{"formula": "self-adsorbed atomic Ir on Ir(100)", "case": "1.19 nm² cell", "xc": "RPBE//rev-vdW-DF2", "remark": "not checked against measurements", "E_form per adsorbate (mean, 0.8 nm⁻², μ_Ir = bulk Ir) [eV]": 0.70, "E_form per adsorbate (mean, 13.4 nm⁻², μ_Ir = bulk Ir) [eV]": -0.02}
{"formula": "layer of P adatoms on the Al-terminated (100) surface of NiAl", "case": "1.0 nm² cell", "xc": "r2SCAN+rVV10//rev-vdW-DF2", "remark": "not checked against measurements", "E_f per adsorbate at 1.0 nm⁻² (average, referenced to PH3(g) and H2(g)) [eV]": -2.14, "E_f per adsorbate at 4.0 nm⁻² (average, referenced to PH3(g) and H2(g)) [eV]": -1.84, "E_f per adsorbate at 6.0 nm⁻² (average, referenced to PH3(g) and H2(g)) [eV]": -1.45, "E_f per adsorbate at 10.0 nm⁻² (average, referenced to PH3(g) and H2(g)) [eV]": -0.91, "E_f per adsorbate at 12.1 nm⁻² (average, referenced to PH3(g) and H2(g)) [eV]": -0.78, "E_f per adsorbate at 13.1 nm⁻² (average, referenced to PH3(g) and H2(g)) [eV]": -0.69}